HSE06@PBE gives MgC2 (I4/mmm) a theoretical minimum direct band gap of 4.775 eV.